| compound | case | theory | remark | defect-induced ΔE$_B$(Si 2p) (initial state, averaged over 5 atoms 3.8 Å from the defect center) [eV] | initial-state contribution to the defect-induced O 1s binding-energy shift of an atom 3.9 Å from the defect's center [eV] | initial-state contribution to the defect-induced O 1s binding-energy shift of an atom 4.0 Å from the defect's center [eV] | defect-induced ΔE$_B$(Si 2p) (initial state, averaged over 2 atoms 4.1 Å from the defect center) [eV] | initial-state contribution to the defect-induced Si 2p binding-energy shift of an atom 4.3 Å from the defect's center [eV] |
|---|---|---|---|---|---|---|---|---|
| nitrided SiO$_2$ layer on (110)-oriented Si | Si dangling bond (backed by three Si, a centre of the Pb family) (charge 0; spin moment 1 μB; 0.8 Å into the Si from the interface; nearest its centre are Si at 0.0 Å, Si at 2.3 Å and Si at 2.3 Å) in a stack | PBEsol on HSE06 geometries | atoms' shifts narrowly missed their lab check; one small model of the interface | 0.00 | 0.00 | -0.01 | 0.01 | 0.00 |